Computed values

1. Cu13Be3Ge2 in P-6m2: r2SCAN calculated energy band gap 0.0 eV
2. CoNiBeSi in P21: r2SCAN max. atomic moment 0.93 Bohr magnetons, magnetization 0.30 T, modulus of the electron spin polarization P(E_F) 15 %, min(E_non-FM) − E_FM 20 meV per magnetic atom